At the GGA-PBEsol level, the band of the umbrella of CH3 bonded to N (4 modes per cell) at the reacting site after the step O-Mo(NMe2)3* → O-MoH(NMe2)2* + MeN=CH2 (earlier: Mo(NMe2)4 binds at O-H and loses NMe2 as HNMe2) on α-cristobalite SiO₂(101) with a single-silanol density of 4.9 nm⁻² (1.6 nm² cell) (remark: such values missed their lab check in r2SCAN+rVV10; the product may have lower forms) shows an intensity-weighted centroid of the harmonic frequencies of 1366 cm-1.